DFT results

1. Co3Pt2Cu3 (P4mm): EAM (force field) lowest zone-center optical phonon frequency (negative if imaginary) 88.15 cm-1